Crystal; Case; Method; Remark; Shift of the electron barrier (doped less clean) [eV]
Se substituting for Si at the TiSi(001)/Si(111) interface; sheet concentration of 1.95×10¹⁴ atoms/cm²; DFT (r2SCAN); "a lone dopant may differ; an idealized interface; this method failed its lab check"; -0.13
Si in place of Ga at the interface of NiAl(001) on GaAs(001); 1.56×10¹⁴ per cm²; DFT (r2SCAN); "a lone dopant may differ; an idealized interface; this method failed its lab check on Si and Ge"; -0.40
As in place of Si at the interface of CoSi2(111) on Si(111), type A; 1.95×10¹⁴ per cm²; DFT (r2SCAN); "an idealized interface; this method failed its lab check"; -0.14
O_i at the TiN(001)/Si(001) interface; sheet concentration of 1.35×10¹⁴ atoms/cm²; DFT (r2SCAN); "an idealized interface; this method failed its lab check"; -0.01